Q: What does HSE06 ΔSCF on r2SCAN geometries give for the metal atom (of those within 4 Å) whose 1s level changes most at interstitial H (charge +1) in gallium zinc oxide (amorphous, 1 Ga per 2 Zn) (remark: not checked against measurements; a learned potential made the glass; some sites include a lasting rearrangement of the glass)?
A: The 1σ width of the Zn 2p core-level shift (CLS) distribution for the 17 sites where that species is Zn is 0.41 eV.

Q: What does r2SCAN+rVV10 give for the etch step (*Si)(*SiH)2Si• + CHF3(g) → (*Si)(*SiH)2SiF + CHF2(g) (the dangling bond taking F from CHF3) on H/Si(110) at a coverage of one H on every top-layer Si atom (lateral cell size: 1.25 nm²) (remark: not checked against measurements)?
A: The ΔE<sub>ads</sub> prior to reaction (< 0 when bound) is -0.18 eV, the energy of the separated products relative to the separated reactants is -0.37 eV, the relative energy of the adsorbed product state (separated reactants = 0) is -0.51 eV and the desorption energy E<sub>des</sub> of the volatile product is 0.15 eV.

Q: What does HSE06 (partly with r2SCAN force constants) + T-matrix give for Pt on In's site in zinc-blende InP (F-43m) (charge -1) (remark: not checked against measurements; the defect's scattering is probably a little low; a charged defect's resonance can depend on the cell's size; rough, as its electronic state depends on the k-points; the force constants are rough)?
A: The frequency of the lowest phonon-scattering resonance, sharp or broad, determined from scattering phase shifts is 1.3 THz.

Task: estimate the r2SCAN result for V_Si close to the interface between pseudomorphic Ge and Si(001) (3.4 Å into the Si from interface 1, at a site bonded to 4 Si, Fermi level at the VBM of Ge, against Si) (remark: one site in one model; not checked against measurements).
Answer: E<sub>f</sub> (q = 0) 3.87 eV and E<sub>f</sub> (q = -2) 3.22 eV

Task: estimate the LAK on r2SCAN geometries result for an O atom (bonded to 3 In and 1 Ga; 3.85 Å from the defect) at interstitial H (charge -1; as a hydroxyl; nearest metals In at 2.5 Å, Ga at 2.7 Å, In at 2.8 Å, In at 2.8 Å and Ga at 2.9 Å) in amorphous In-Ga oxide (In:Ga = 2:1) (remark: such values missed their lab check; a learned potential made the glass; it may ionize in a larger cell; metals trap two of the electrons, and in HSE06 such forms are almost never as stable as charge +1; includes a lasting rearrangement of the glass).
Answer: C_Q(¹⁷O) 4.56 MHz

Q: What does PBEsol give for the 180° domain wall on (110) in polar orthorhombic (Pca21) ZrO2 (a twin that exchanges a and b, by the operation (b,a,-c)) (remark: not checked against measurements)?
A: The σ<sub>DW</sub> is 466.6 mJ/m², the barrier for rigid one-step wall motion, O staying in its cation tetrahedron is 38.2 mJ/m² and the polarisation change across the wall, with oxygen remaining in its cation tetrahedron is 108.8 μC cm⁻².

Task: estimate the DD-r2SCAN result for the complex formed by a phosphorus dopant on a silicon site and a phosphorus dopant on a silicon site in α-quartz SiO<sub>2</sub> (M<sub>tot</sub> = 0 μ_B at q = +2, M<sub>tot</sub> = 1 μ_B at q = +1) (remark: one charge is never the lowest (negative U); the pair isn't bound at some charges; one vibration describes it poorly; such barriers missed their lab check, and real ones can be far lower).
Answer: classical barrier to hole trapping by the defect in charge state +1, from configuration-coordinate curves 0.74 eV

Q: What does dielectric-dependent r2SCAN hybrid on r2SCAN geometries give for copper interstitial at the Sb-core 30-degree Shockley partial in GaSb (F-43m) (Burgers vector 1/6⟨112⟩, line along ⟨110⟩, glide plane (111), core structure: glide set, with its core atoms paired along the line, one defect per 17.3 Å of line) (remark: the same calculation in r2SCAN missed its lab check in Si; includes the potential of a charged line, which depends on the cell; an electronic state is unsure)?
A: The dislocation binding energy with the Fermi level at the middle of the band gap, positive if attractive, defect charge +1 in the bulk and -1 at the dislocation core is 0.92 eV.

Q: What does HSE06-D3(BJ)//r2SCAN+rVV10 give for the reaction Sc(OCH3)2* + F* → Sc vacancy + ScF(OCH3)2(g) at a top Sc atom (originally bonded to 6 F) on ScF<sub>3</sub> (100) facet at its site of sixfold coordination (in-plane supercell area: 1.62 nm2) (remark: not checked against measurements; includes a rearrangement of the surface; the vacancy's form may be peculiar to r2SCAN+rVV10)?
A: The etch product desorption energy is 5.16 eV.

Q: What does PBEsol on r2SCAN geometries give for interstitial Li in amorphous TeO<sub>2</sub> (E<sub>F</sub> at midgap) (remark: not checked against measurements; a learned potential made the glass)?
A: The energetically favored charge state is 1 e.

Task: estimate the r2SCAN on HSE06 geometries result for an iron interstitial defect in diamond-cubic Ge (at the measured lattice, charge +1, spin 3/2, about C3v symmetry, nucleus: Ge with 4 Ge at 2.44 to 2.45 Å, 4.73 Å from the atom with the most spin, mean of 3 alike) (remark: the isotropic part lacks core polarization).
Answer: isotropic ⁷³Ge hyperfine constant -1.25 MHz and uniaxial part (A∥ − A<sub>iso</sub>)/2 of the Ge-73 hyperfine tensor -0.12 MHz

Task: estimate the LDA result for a bilayer of GaSe-type GaInS2 (S-In-Ga-S from the bottom) on SnSe2 sliding from AbC AccA to AbC BaaB stacking (atomic planes listed from the bottom, A/B/C for anions, layers strained to share one in-plane unit cell) (remark: not checked against measurements; the LDA lacks long-range dispersion).
Answer: interlayer binding energy (in AbC AccA stacking) 10.18 meV/Å²

Q: What does r2SCAN give for N on O's site near the interface of amorphous Al2O3 on amorphous InGa3Zn2O8 (0.2 Å into the amorphous InGa3Zn2O8 from interface 1) (remark: one site in one model; a metastable level in HSE06; the glass itself may hold the carrier; the same calculation in HSE06 missed its lab check)?
A: The thermodynamic charge-state transition energy (+1/0) measured from the valence band top of amorphous InGa<sub>3</sub>Zn<sub>2</sub>O<sub>8</sub> is 0.89 eV.

Task: estimate the RPBE on r2SCAN geometries result for the recoil ejection of MoS from the surface of molybdenum (110) (clean starting surface, added sulfur coverage 7.2 nm⁻²) (MoS incl. shared ligands, outward surface-normal kick, 10 Mo-Mo, 1 Mo-S, 3 S-Mo surface bonds, Mo 1.72 Å below the top atom, 0.84 nm² cell, 0 K) (remark: the same calculation in r2SCAN missed its lab check on differences between elements' cohesive energies).
Answer: E<sub>removal</sub> (neutral MoS to infinite separation, unrelaxed) 9.18 eV

Task: estimate the r2SCAN result for a Zn atom (bonded to 4 O; 3.84 Å from the defect) at an O vacancy holding one H (charge -1; as H on metal; the missing O was bonded to 3 In and 1 Zn; nearest metals In at 2.0 Å, Zn at 2.4 Å, In at 2.4 Å, In at 2.5 Å and Zn at 2.9 Å) in In-Ga-Zn oxide (amorphous, 2:1:3 metal atomic ratio) (remark: not checked against measurements; a learned potential made the glass; metals trap two of the electrons, and in HSE06 such forms are almost never as stable as charge +1; includes a lasting rearrangement of the glass; without the cell's charged background, about 0.2 eV higher per unit of positive charge; with the core hole its sign may differ).
Answer: initial-state contribution to the Zn 1s binding energy shift from the average over Zn atoms in the defect-free film 0.49 eV and ΔE<sub>B</sub>(Zn 1s, initial state) with respect to the same site in the defect-free cell -0.10 eV

Q: What does r2SCAN+rVV10 give for the reaction O-H* + GaCl3 → O-GaCl2* + HCl (first ligand exchange) on hydroxylated HfO<sub>2</sub>(-111) of the monoclinic phase, with 2.3 terminal and 2.3 bridging OH groups per nm² (computational cell spanning 1.31 nm^2)?
A: The ZPE correction to the activation energy relative to the adsorbed state is -0.05 eV, the ZPE contribution to the barrier height measured from the separated reactants is 0.00 eV, the ZPE(adsorbed pre-reaction complex) − ZPE(separated reactants) is 0.05 eV and the ΔZPE (separated reactants → separated products) is -0.09 eV.